With RPBE//rev-vdW-DF2, we obtain for the reaction Mo(CH2CHCH2)Cp(CO)2* + O* → Mo(CH2CHCH2)(CO)2* + cyclo[CH(O)CHCHCHCH]* on Mo(321) (remark: this method puts whole depositions too far uphill) a reaction energy (each species adsorbed separately) of -0.01 eV.
With HSE06-D3(BJ)//r2SCAN+rVV10, we obtain for the reaction O-H* + Hf(OtBu)4 → O-Hf(OtBu)3* + tBuOH (Hf(OtBu)4 = tetrakis(tert-butoxo)hafnium) on β-Si3N4(0001) with 6.0 OH and 6.0 NH per nm² (1.50 nm² cell) (remark: not checked against measurements; the slab has a lower form) a reaction energy (from the separated reactants to the adsorbed products) of -1.62 eV, a reaction energy (from the separated reactants to the separated products) of -1.06 eV and a desorption energy of the gaseous product of 0.56 eV.
Calculations on the decomposition of adsorbed HF to F and H adatoms over aluminum-terminated gamma-TiAl(110) with rev-vdW-DF2 (remark: not checked against measurements) yield a reaction energy (each species adsorbed separately) of -1.77 eV.
Calculations on CH₃CH(CH₃)O* → CH₃C(CH₃)O* + H* on N/Ti-terminated TiN(100) with optB88-vdW//rev-vdW-DF2 (remark: not checked against measurements) yield a reaction energy (each species adsorbed separately) of 1.21 eV.
Calculations on the reaction Si-N + H2 → Si-H + H-N of one molecule with one Si-N bond in Si₅₂N₅₆H₁₆ model of Si-rich a-SiN:H with 13% hydrogen content (a single typical 1.75 Å bond between the attacked Si (bound to 4 N) and the leaving N (bound to 3 Si, angles to the bond 125° and 127°)) with PBE0-D3(BJ) on r2SCAN+rVV10 geometries (remark: the same calculation in r2SCAN+rVV10 missed its lab check on reaction energies; the glass is a bond-switching model) yield a reaction energy (from the free gas and the empty glass, negative if favourable) of 1.02 eV.
With HSE06-D3(BJ)//r2SCAN+rVV10, we obtain for the ligand transfer F* + BBr3 → Br* + BFBr2, which hands Br to a top Al atom (originally bonded to 3 O and 3 F) on fluorinated α-Al₂O₃(0001) with 15.3×10¹⁴ F/cm² (1.37 nm² surface cell) (remark: not checked against measurements; a surface atom is also pulled from its site) a reaction energy (from the separated reactants to the adsorbed products, before desorption) of 1.56 eV.
With optB88-vdW//rev-vdW-DF2, we obtain for the reaction CHNH* → CH* + NH* on Mo/Si-terminated tetragonal MoSi2(110) (remark: not checked against measurements) a reaction energy (each species adsorbed separately) of -1.05 eV.
Calculations on the surface reaction CH₂CHCHCHO* + O* ⟶ CH₂CHCHCO* + OH* on the Ru(0001) slab with RPBE//rev-vdW-DF2 (remark: not checked against measurements) yield a reaction energy (each species adsorbed separately) of 0.36 eV.
Calculations on the reaction Mo(NtBu)2(NMe2)2 → Mo(NtBu)2(NMe2)* + NMe2* (Mo(NtBu)2(NMe2)2 = bis(tert-butylimido)bis(dimethylamido)molybdenum) at a full inhibitor layer of (dimethylamino)trimethylsilane (bound by SiMe3(NMe2) → SiC5H14N* + ½ H2; 2.0 per nm²), less one molecule per cell, on W(110) (clean surface) (1.48 nm² supercell) with r2SCAN+rVV10 (remark: not checked against measurements; the inhibitors move aside, over an unknown barrier) yield a reaction energy (from the separated reactants to the adsorbed products) of -3.63 eV.
Calculations on acac* → CH₃C(O)CHC(CH₂)O* + H* on Al/Sc-terminated Al₃Sc(111) (acac: acetylacetonate) with RPBE//rev-vdW-DF2 (remark: not checked against measurements) yield a reaction energy (each species adsorbed separately) of 0.20 eV.
Calculations on the etch step (*Ge)2(*GeF)SiF → the surface without it + SiF2(g) (SiF2 leaving, with its neighbour's F; Ge in place of three of the site's Si neighbours) on Si(100)-(2×1), with one F on each dimer atom (1.18 nm² cell) with rev-vdW-DF2//r2SCAN+rVV10 (remark: r2SCAN+rVV10 missed its lab check on desorption; for the first to leave a perfect terrace) yield a reaction energy (to the separated products) of 2.30 eV.
Calculations on the reaction Rh(hfac)(CO)2* → Rh(hfac)(CO)* + CO* on Rh(111) (hfac: hexafluoroacetylacetonate) with r2SCAN+rVV10//rev-vdW-DF2 (remark: this method puts whole depositions too far uphill; the slab's lower magnetic state isn't used) yield a reaction energy (each species adsorbed separately) of 0.20 eV.
Calculations on the reaction C3H9Si* + H2O → C3H10OSi + H* at a full inhibitor layer of (dimethylamino)trimethylsilane (bound by SiMe3(NMe2) + H* → SiC3H9* + C2H7N; 2.5 per nm²) on a-HfO₂ with a surface OH coverage of 6.7 per nm² (1.19 nm² supercell) with optB88-vdW//r2SCAN+rVV10 (remark: r2SCAN+rVV10 missed its lab check on layers' densities and losses; one patch of a glass that a learned potential made) yield a reaction energy (from the separated reactants to the adsorbed products) of -0.31 eV, a reaction energy (from the separated reactants to the separated products) of 0.56 eV and a desorption energy of the gaseous product of 0.86 eV.
With rev-vdW-DF2, we obtain for the reaction TiCpCl3* → TiCpCl2* + Cl* on Al-terminated Al3Ti(110) (remark: this method puts whole depositions too far uphill) a reaction energy (each species adsorbed separately) of -0.87 eV.
Calculations on the reaction ring-C6* → chain-C6* on Si-terminated IrSi(011) (axes b < a < c) (chain-C6: a chain of bare carbon atoms, ring-C6: a ring of bare carbon atoms) with rev-vdW-DF2 (remark: not checked against measurements) yield a reaction energy (each species adsorbed separately) of 0.02 eV.
With rev-vdW-DF2, we obtain for the dissociation step MoO(HCl)(NH)Cl(ad) → MoO(NH)Cl(ad) + HCl(ad) on β-Mo₂N(001) with mixed Mo/N termination (remark: this method puts whole depositions too far uphill) a reaction energy (each species adsorbed separately) of -0.01 eV.
Calculations on the reaction Al(CH3)(Cp)* → Al(Cp)* + CH3* on Al/Rh-terminated RhAl(110) with rev-vdW-DF2 (remark: this method puts whole depositions too far uphill) yield a reaction energy (each species adsorbed separately) of 0.25 eV.
With optB88-vdW//rev-vdW-DF2, we obtain for the elementary step *SiH₃OC(CH₃)(CHC(CH₃)(O)) → *acac + *SiH₃ over RuSi(110) (CsCl-type, Ru/Si-terminated) (acac: acetylacetonate) (remark: not checked against measurements; a lower, chelated state may have been missed) a reaction energy (each species adsorbed separately) of 0.21 eV.
Calculations on the reaction O-H* + MoCl5 → O-MoCl4* + HCl at a full inhibitor layer of ethanol (bound by EtOH + OH* → C2H5O* + H2O; 3.4 per nm²) on a-SiO₂ with a surface OH coverage of 4.1 per nm² (1.45 nm² supercell) with rev-vdW-DF2//r2SCAN+rVV10 (remark: not checked against measurements; one patch of a glass that a learned potential made; other bonds change too; the slab has a lower form) yield a reaction energy (from the separated reactants to the adsorbed products) of 0.79 eV and a reaction energy (from the separated reactants to the separated products) of 0.17 eV.
Calculations on the elementary step SiHN(CH₃)₂* + * → N(CH₃)₂* + SiH* on tetragonal WSi₂(112) with Si termination with optB88-vdW//rev-vdW-DF2 (remark: not checked against measurements; the surface itself rearranges) yield a reaction energy (each species adsorbed separately) of -0.14 eV.
Calculations on the reaction CH3C(CH2)CH3* → CH3C(CH)CH3* + H* on Ir(111) with r2SCAN+rVV10//rev-vdW-DF2 (remark: not checked against measurements) yield a reaction energy (each species adsorbed separately) of -0.30 eV.
Calculations on the reaction CCHCHCHC* + O* → CCHCCHC* + OH* on Co(0001) with optB88-vdW//rev-vdW-DF2 (remark: not checked against measurements) yield a reaction energy (each species adsorbed separately) of 0.98 eV.
Calculations on the reaction AlH2Br* → AlHBr* + H* on Al-terminated Al3Ta(110) with RPBE//rev-vdW-DF2 (remark: this method puts whole depositions too far uphill) yield a reaction energy (each species adsorbed separately) of 0.67 eV.
With optB88-vdW//rev-vdW-DF2, we obtain for the reaction NiH(tmeda)Cl* + H* → Ni(tmeda)Cl* + H2* on Al/Ni-terminated NiAl(110) (tmeda: tetramethylethylenediamine) (remark: this method puts whole depositions too far uphill) a reaction energy (each species adsorbed separately) of 0.61 eV.